GGA-PBEsol run on Ni3In2Se2 (R-3m), Pt substituting for Ni, 1 in 12 finished: density of states within about 0.4 eV of the Fermi level = 0.501 states/eV per atom
r²SCAN+SOC run on Co3 Cu1 Nb1 Ta1 (Amm2, #38) finished: density of states within about 0.4 eV of the Fermi level = 1.271 states/eV per atom
r²SCAN run on Al1 Ta3 (Pm-3n, #223), Zr substitutional on Ta (ZrTa), 1 in 24 finished: density of states within about 0.4 eV of the Fermi level = 1.120 states/eV per atom
MS-B86bl run on B1 Fe6 Ga2 (P-62m, #189) finished: density of states within about 0.4 eV of the Fermi level = 0.597 states/eV per atom, spin polarisation near the Fermi level = -43.01 %, largest spin moment on one atom = 2.467 μB
r²SCAN run on As1 Cu3 S4 (P-43m, #215), Ag substitutional on As (AgAs), 1 in 4 finished: density of states within about 0.4 eV of the Fermi level = 0.528 states/eV per atom
GGA-PBEsol run on As2 Au1 Ti6 (P31m, #157), neutral Ti on the As site (TiAs), 27-atom cell finished: density of states within about 0.4 eV of the Fermi level = 0.964 states/eV per atom
HSE run on Al1 Cu1 Mg3 Pd1 Y3 (P3, #143), neutral Al on the Mg site (AlMg), 27-atom cell finished: density of states within about 0.4 eV of the Fermi level = 0.571 states/eV per atom
HSE run on As1 S1 Zr1 (C2/m, #12) finished: density of states within about 0.4 eV of the Fermi level = 0.136 states/eV per atom
GGA-PBEsol run on Mg4NiCu (P4/mcc), Li substituting for Mg, 12.5% Li finished: density of states within about 0.4 eV of the Fermi level = 0.412 states/eV per atom
BEEF-vdW run on Y4SbAsSe2 (P2/m), Ga substituting for As, 1 in 4 finished: density of states within about 0.4 eV of the Fermi level = 0.340 states/eV per atom
MS-PBEl run on corundum-type Ti2O3 (R-3c, #167) finished: density of states within about 0.4 eV of the Fermi level = 0.496 states/eV per atom
r²SCAN+D3(BJ)-ATM+SOC run on Ag1 Hf1 Pd2 (P4/mmm, #123), neutral vacant Ag site (VAg), 32-atom cell finished: density of states within about 0.4 eV of the Fermi level = 0.343 states/eV per atom